Task: estimate the r2SCAN+D3(BJ) result for a nanosheet of HfZr₂STe₅ in Cm, no. 8 (2-layer stack).
Answer: vacuum work function 4.98 eV

Task: estimate the r²SCAN result for a (001)-oriented surface of Nb₆Mo₅Rh in Immm, no. 71 (13.5 Å thick).
Answer: vacuum work function 4.55 eV

Q: What does r²SCAN give for a (010)-oriented surface of Pd₄Au₃Sn₂ in C2/m, no. 12 (6.2 Å thick)?
A: The vacuum work function is 4.69 eV.

Task: estimate the r²SCAN result for a (101̄1)-oriented surface of Ag₅Al₂ in R3̄m, no. 166 (5.0 Å thick) (remark: doubtful: the cells may differ in a second way, such as a distortion that only some of them made, so their differences needn't come from the stated change).
Answer: vacuum work function 4.26 eV

Q: What does HSE06 give for a (112̄0)-oriented surface of YHfPt₄Ga₂ in P6̄m2, no. 187 (10.7 Å thick)?
A: The vacuum work function is 4.24 eV.

Q: What does r2SCAN+D3(BJ) give for a nanosheet of Cu₂Sb₂Se₅ in C2/m, no. 12 (1L)?
A: The vacuum work function is 5.55 eV.

Task: estimate the PBEsol result for a (101)-oriented surface of La₂Ta₂O₅Se₂ in I4/mmm, no. 139 (8.0 Å thick).
Answer: vacuum work function 4.85 eV

Task: estimate the r²SCAN result for a (100)-oriented surface of AgAl in C2/m, no. 12 (4.1 Å thick).
Answer: vacuum work function 4.32 eV

Task: estimate the HISS result for a (001) thin film of TaV₅W₆ (approximately 13 Å thick, {110} in cubic notation, with hafnium replacing the outermost vanadium).
Answer: vacuum work function 5.08 eV

Q: What does HSE06 give for a (110)-oriented surface of Sc₅Ni₄Zn in P4/mmm, no. 123 (4.5 Å thick)?
A: The vacuum work function is 3.31 eV.

Q: What does TM give for the (10-10) surface of PtPd3Te8 in P-3m1 (10.5 Å film)?
A: The vacuum work function is 4.88 eV.

Q: What does PBEsol give for a (100)-oriented surface of HfZrSn in P4/nmm, no. 129 (4.1 Å thick)?
A: The vacuum work function is 3.79 eV.

Task: estimate the r²SCAN result for a (001)-oriented surface of ScTiSi in P4/nmm, no. 129 (14.3 Å thick).
Answer: vacuum work function 3.11 eV

Q: What does PBEsol give for the (010) surface of AgSn2Se3 in Immm (8.6 Å film)?
A: The vacuum work function is 4.45 eV.

Task: estimate the r2SCAN+SOC result for a (112̄0)-oriented surface of IrB₃ in P6₃/mmc, no. 194 (7.3 Å thick).
Answer: vacuum work function 5.35 eV

Q: What does PBEsol give for the (100) surface of Mg2B in C2/m (10.8 Å film)?
A: The vacuum work function is 3.54 eV.

Q: What does HSE06 give for a (110) thin film of Y₅RuCu₄ (about 7 Å thick, with gold in place of the outermost copper)?
A: The vacuum work function is 3.51 eV.

Task: estimate the LDA result for a (100)-oriented surface of CaPd₂Sn in Pna2₁, no. 33 (11.2 Å thick).
Answer: vacuum work function 3.22 eV

Task: estimate the HSE06 result for a (110) thin film of ScPt₂In (about 7 Å thick, with aluminum in place of the outermost indium) (remark: doubtful).
Answer: vacuum work function 4.39 eV

Q: What does r²SCAN give for a (101̄0) thin film of InBiO₂ (thickness ≈ 9 Å, indices referred to the ordered cell, Au substituted for the outermost Bi)?
A: The vacuum work function is 4.16 eV.

Q: What does rev-vdW-DF2 give for a (101̄1)-oriented surface of TiAg₂ in P6/mmm, no. 191 (8.9 Å thick)?
A: The vacuum work function is 4.63 eV.

Task: estimate the r2SCAN+rVV10 result for a (100)-oriented surface of YZnNiGe₂ in I4̄m2, no. 119 (6.0 Å thick).
Answer: vacuum work function 4.18 eV

Q: What does LDA give for a nanosheet of HfZr₂S₃Te₃ in P1, no. 1 (2-layer stack)?
A: The vacuum work function is 5.35 eV.

Q: What does r²SCAN give for a (111)-oriented surface of Pd₂Ni₆N in Fm3̄m, no. 225 (8.4 Å thick)?
A: The vacuum work function is 5.17 eV.